DFT results

Compound & Space group & Case & Functional & Remark & Result \\
\hline
WS$_{2}$ & - & lattice W atom given an initial recoil energy, 2H form, one trajectory with 15.7 eV transferred to an atom bound to 6 sulfur atoms, supercell of 150 atoms at 0 K on the r2SCAN+rVV10 lattice, initial momentum approx. 3° off [0001] and 48° off the direction toward a bonded neighbour, its line passing 0.2 Å from the S site 4.7 Å further on & PBEsol on r2SCAN geometries & not checked against measurements & highest potential energy of any trajectory frame, referenced to the ideal crystal 12.98 eV \\
GaN & P63mc & recoiling Ga atom, wurtzite structure, bonded to 4 N, 192-atom cell at 0 K, kicked along [-0.7 1 -0.3 0.12], 50° from pointing at a bonded neighbour, on a line that passes 0.8 Å from the Ga atom 3.1 Å ahead, one trajectory after a recoil of 35.7 eV & r2SCAN molecular dynamics & - & ΔE$_{pot}$ at 5.66 fs (relative to the pristine crystal) 2.18 eV; ΔE$_{pot}$ at 7.95 fs (relative to the pristine crystal) 3.62 eV; ΔE$_{pot}$ at 11.46 fs (relative to the pristine crystal) 5.59 eV; ΔE$_{pot}$ at 17.65 fs (relative to the pristine crystal) 11.23 eV; ΔE$_{pot}$ at 26.18 fs (relative to the pristine crystal) 15.79 eV; ΔE$_{pot}$ at 38.89 fs (relative to the pristine crystal) 15.80 eV \\